Simulation summary

Within r2SCAN on r2SCAN+rVV10 geometries, a surface Al atom (bonded to 5 O; 0.7 Å below the adsorbate-free surface's top heavy atom) beside reacted GaMe3 (split into CH3Ga (on O) and 2 × CH3 (on Al)) on bare alpha-Al₂O₃ (0001) (0.73 nm⁻² coverage) (remark: other products may be lower) is found to have a Bader effective charge of aluminum in the ground state of 2.48 e and a q_Bader(Al) with the core hole (hole charge included) of 2.92 e.
Within r²SCAN, a defect pair of substitutional C on the N site and substitutional Si on the Al site in wurtzite AlN (space group No. 186) (charge 0, atom: Al with 3 N at 1.90 to 1.91 Å and 1 C at 1.93 Å, 1.9 Å from the defect) is found to have a ground-state partial charge on aluminum from Bader analysis of 2.37 e and a change in Al Bader charge relative to the perfect crystal of -0.03 e.